Relaxed structures from a DFT study of Be on Si's site next to P on C's site in SiC (P63mc); 4H polytype, on the Si site with 4 C at 1.89 to 1.90 Å and the C site with 4 Si at 1.89 Å

They can include metastable forms, forms that only their symmetry keeps from distorting, and reference structures, such as a clean host or a free molecule. Many lattices were held, and may come from another functional. Learned potentials proposed many of the starting structures, and made any amorphous part.

A supercell with the defect (1 Be, 79 C, 1 P and 79 Si atoms, charge -1), relaxed in r2SCAN:
160
Lattice="-6.1558 10.6622 0 7.6948 -2.6655 -10.0772 -12.3116 -5.3311 0" pbc="T T T"
Si 0.005 -5.319 -10.063
Si -1.534 -2.663 -10.073
Si -6.159 -0.009 -10.058
Si -3.064 -0.003 -10.063
Si -7.703 2.665 -10.058
C -6.154 -5.329 -8.193
C -3.069 -5.327 -8.201
C -7.7 -2.662 -8.2
C -4.608 -2.659 -8.201
C -1.537 -2.664 -8.185
C 1.54 -2.664 -8.187
C 4.616 -2.67 -8.199
C -9.235 -0.001 -8.188
C -6.16 -0.004 -8.178
C -3.072 0 -8.18
C 0.001 0 -8.187
C 3.071 0.003 -8.201
C -10.772 2.658 -8.2
C -7.7 2.663 -8.178
C -4.622 2.662 -8.19
C -1.528 2.661 -8.176
C 1.541 2.665 -8.188
C -6.154 5.337 -8.18
C -3.076 5.341 -8.177
C 0 5.331 -8.191
Si -4.597 -6.228 -7.586
Si -3.077 -3.554 -7.551
Si 0.002 -3.552 -7.55
Si -6.152 -3.532 -7.585
Si -7.698 -0.889 -7.554
Si -4.614 -0.886 -7.551
Si -1.537 -0.888 -7.551
Si 1.535 -0.889 -7.56
Si 4.601 -0.897 -7.59
Si -9.236 1.774 -7.554
Si -6.154 1.778 -7.552
Si -3.076 1.782 -7.558
Si -0.001 1.777 -7.554
Si 3.077 1.777 -7.564
Si -7.691 4.444 -7.551
Si -4.612 4.441 -7.559
Si -1.542 4.441 -7.56
Si 1.536 4.441 -7.559
Si -3.08 7.106 -7.556
Si -0.002 7.106 -7.565
C -7.718 -6.232 -5.703
C -9.234 -3.554 -5.666
C -3.078 -3.554 -5.663
C -6.154 -3.523 -5.706
C -10.773 -0.889 -5.662
C -7.697 -0.888 -5.662
C -4.616 -0.886 -5.667
C -1.539 -0.888 -5.66
C 1.536 -0.887 -5.663
C -12.312 1.777 -5.666
C -9.235 1.776 -5.662
C -6.159 1.776 -5.659
C -3.078 1.779 -5.662
C 0.003 1.776 -5.657
C -10.746 4.43 -5.706
C -7.693 4.443 -5.667
C -4.616 4.441 -5.663
C -1.537 4.444 -5.661
C -6.155 7.11 -5.658
C -3.079 7.11 -5.659
Si -6.152 -5.328 -5.247
Si -7.694 -2.664 -5.041
Si -4.605 -2.662 -4.997
Si -1.542 -2.668 -5.03
Si -9.232 0.001 -5.039
Si -6.152 -0.002 -5.032
Si -3.08 0.002 -5.034
Si -0.005 -0.001 -5.036
Si 3.073 0.003 -5.043
Si -10.771 2.665 -5.041
Si -7.694 2.671 -5.033
Si -4.618 2.664 -5.039
Si -1.539 2.666 -5.04
Si 1.539 2.666 -5.037
Si -9.225 5.34 -4.997
Si -6.155 5.329 -5.035
Si -3.079 5.328 -5.041
Si 0 5.331 -5.039
Si -4.618 7.997 -5.035
Si -1.539 7.991 -5.043
C -7.714 -2.63 -3.151
C -4.595 -2.617 -3.15
C -9.23 0.001 -3.153
C -10.749 2.63 -3.151
C -4.619 2.661 -3.15
C -1.537 2.67 -3.151
C -3.08 5.317 -3.152
C -9.276 -5.332 -3.15
C -10.774 -2.663 -3.148
C -12.307 -0.002 -3.149
C -6.161 -0.001 -3.146
C -3.069 0.017 -3.149
C -0.015 -0.001 -3.149
C -13.872 2.628 -3.149
C -7.695 2.661 -3.146
C -9.179 5.325 -3.15
C -6.133 5.333 -3.15
P -12.175 5.409 -3.114
C -7.691 7.997 -3.149
C -4.615 7.997 -3.147
Si -10.803 -4.444 -2.519
Si -7.842 -4.355 -2.455
Si -12.313 -1.777 -2.521
Si -9.237 -1.756 -2.52
Si -6.118 -1.793 -2.519
Si -3.092 -1.777 -2.53
Si -13.863 0.861 -2.52
Si -10.753 0.873 -2.52
Si -7.688 0.891 -2.52
Si -4.619 0.882 -2.525
Si -1.546 0.893 -2.522
Si -12.307 3.381 -2.456
Si -3.083 3.545 -2.523
Si -15.393 3.551 -2.51
Si -9.226 3.593 -2.519
Si -6.158 3.556 -2.525
Si -7.7 6.204 -2.529
Si -4.613 6.215 -2.522
Si -6.164 8.879 -2.521
Be -10.504 6.372 -2.406
C -10.777 -4.443 -0.624
C -12.31 -1.777 -0.627
C -9.231 -1.772 -0.625
C -6.152 -1.78 -0.618
C -13.852 0.882 -0.625
C -10.765 0.886 -0.625
C -7.692 0.889 -0.622
C -4.617 0.886 -0.627
C -1.539 0.89 -0.626
C -12.312 3.526 -0.587
C -15.386 3.554 -0.616
C -9.234 3.557 -0.618
C -6.157 3.555 -0.628
C -3.079 3.551 -0.627
C -13.874 6.231 -0.587
C -10.749 6.231 -0.572
C -7.688 6.218 -0.624
C -4.615 6.22 -0.626
C -9.23 8.887 -0.627
C -6.154 8.883 -0.627
Si -10.768 -2.663 -0.006
Si -12.305 0.001 -0.006
Si -6.154 -0.008 -0.003
Si -3.08 -0.01 -0.011
Si -0.004 -0.006 -0.007
Si -7.699 2.669 -0.003
Si -4.624 2.664 -0.011
Si -1.539 2.664 -0.006
Si -9.251 5.348 -0.003
Si -6.162 5.333 -0.004
Si -3.083 5.329 -0.007
Si -12.276 5.35 -0.018
Si -10.765 7.971 -0.005
Si -7.7 7.992 -0.009
Si -4.619 7.995 -0.001
